diopside (MgCaSi2O6) in No. 15 / r2SCAN shifted to the HSE06 gap / n(589 nm) at 35° from the a axis 1.66 / refractive index for 589 nm light polarised parallel to the b-axis 1.67 / refractive index (589 nm, 51° from c) 1.69 [experimental value: refractive index = 1.67 (diopside, at 589 nm, anisotropic crystal)]
Cr2Ag2O7 in No. 2 / r2SCAN shifted to the HSE06 gap / n(589 nm) at 42° from the a axis 2.53 / refractive index (589 nm, 3° from c) 2.83 / n(589 nm) at 33° from the b axis 3.12
C36H42O2 in P-1 / r2SCAN+rVV10 shifted to the HSE06 gap / n(589 nm) at 19° from the a axis 1.60 / refractive index (589 nm, 24° from c) 2.08 / n(589 nm) at 18° from the b axis 2.20
La2MgNiO6 in R-3 / r2SCAN+U shifted to the HSE06 gap / index of refraction at 589 nm for light polarized perpendicular to the c-axis 2.53 / n (E ∥ c, λ = 589 nm) 2.49
C32H28N4NiO8 in No. 2 / r2SCAN+rVV10 shifted to the HSE06 gap / refractive index (589 nm, 23° from c) 1.60 / n(589 nm) at 41° from the b axis 1.80 / n(589 nm) at 28° from the a axis 1.93
Tc2Ba4Na2O11 in No. 38 / r2SCAN shifted to the HSE06 gap / index of refraction along a at a wavelength of 589 nm 0.80 / refractive index for 589 nm light polarised parallel to the b-axis 1.56 / n (E ∥ c, λ = 589 nm) 1.21
LaBaON in No. 26 / r2SCAN shifted to the HSE06 gap / index of refraction along a at a wavelength of 589 nm 2.51 / refractive index for 589 nm light polarised parallel to the b-axis 2.30 / n (E ∥ c, λ = 589 nm) 2.28
C18H20Ag2N8 in P-1 / r2SCAN+rVV10 shifted to the HSE06 gap / n(589 nm) at 25° from the b axis 1.63 / n(589 nm) at 40° from the a axis 1.88 / refractive index (589 nm, 39° from c) 1.93
USr2CsO5 in No. 71 / r2SCAN+U shifted to the HSE06 gap / index of refraction along a at a wavelength of 589 nm 1.88 / refractive index for 589 nm light polarised parallel to the b-axis 1.90 / n (E ∥ c, λ = 589 nm) 1.96
PtGeS4 in No. 12 / r2SCAN+rVV10 shifted to the HSE06 gap / n(589 nm) at 32° from the a axis 3.35 / refractive index (589 nm, 21° from c) 3.77 / refractive index for 589 nm light polarised parallel to the b-axis 3.88
HoSbBr6 in No. 5 / r2SCAN+rVV10 shifted to the HSE06 gap / index of refraction at 589 nm for light polarized perpendicular to the ab-plane 2.20 / index of refraction along a at a wavelength of 589 nm 2.28 / refractive index for 589 nm light polarised parallel to the b-axis 2.28
K2PuO6 in No. 12 / r2SCAN shifted to the HSE06 gap / refractive index (589 nm, 26° from c) 1.66 / refractive index for 589 nm light polarised parallel to the b-axis 1.85 / n(589 nm) at 15° from the a axis 1.91
CoBiTlF6 in No. 143 / r2SCAN+U shifted to the HSE06 gap / index of refraction at 589 nm for light polarized perpendicular to the c-axis 1.75 / n (E ∥ c, λ = 589 nm) 1.70
Ge7Si9 in P1 / r2SCAN shifted to the HSE06 gap / n(589 nm) at 39° from the b axis 4.10 / refractive index (589 nm, 26° from c) 4.11 / n(589 nm) at 17° from the a axis 4.11
C4H5N2SCl in Cmcm / r2SCAN+rVV10 shifted to the HSE06 gap / index of refraction along a at a wavelength of 589 nm 1.91 / refractive index for 589 nm light polarised parallel to the b-axis 2.17 / n (E ∥ c, λ = 589 nm) 1.58
ordered Mg0.5Zn0.5O in No. 156 / r2SCAN shifted to the HSE06 gap / index of refraction at 589 nm for light polarized perpendicular to the c-axis 1.86 / n (E ∥ c, λ = 589 nm) 1.92
YZn3Sb3 in P63/mmc / r2SCAN+rVV10 shifted to the HSE06 gap / index of refraction at 589 nm for light polarized perpendicular to the c-axis 4.91 / n (E ∥ c, λ = 589 nm) 5.16
VAs2O7 in No. 4 / r2SCAN+U shifted to the HSE06 gap / refractive index (589 nm, 41° from c) 1.88 / refractive index for 589 nm light polarised parallel to the b-axis 1.95 / n(589 nm) at 24° from the a axis 1.97
CoCaF6 in No. 148 / r2SCAN+U shifted to the HSE06 gap / index of refraction at 589 nm for light polarized perpendicular to the c-axis 1.68 / n (E ∥ c, λ = 589 nm) 1.69
ScBiGeO5 in No. 15 / r2SCAN shifted to the HSE06 gap with spin–orbit coupling / n(589 nm) at 21° from the a axis 2.19 / refractive index for 589 nm light polarised parallel to the b-axis 2.24 / refractive index (589 nm, 44° from c) 2.24
AcNiRhO6 in P312 / r2SCAN+U shifted to the HSE06 gap / index of refraction at 589 nm for light polarized perpendicular to the c-axis 3.45 / n (E ∥ c, λ = 589 nm) 4.18
PaAc3P2N8 in No. 164 / r2SCAN shifted to the HSE06 gap / index of refraction at 589 nm for light polarized perpendicular to the c-axis 2.57 / n (E ∥ c, λ = 589 nm) 2.63
InAu2FeO6 in No. 15 / r2SCAN+U shifted to the HSE06 gap / n (E ∥ c, λ = 589 nm) 2.26 / refractive index for 589 nm light polarised parallel to the b-axis 2.79 / RI (589 nm, ⊥ bc plane) 2.83
WAgSr2O6 in No. 12 / r2SCAN shifted to the HSE06 gap / n (E ∥ c, λ = 589 nm) 3.31 / refractive index for 589 nm light polarised parallel to the b-axis 4.01 / RI (589 nm, ⊥ bc plane) 2.17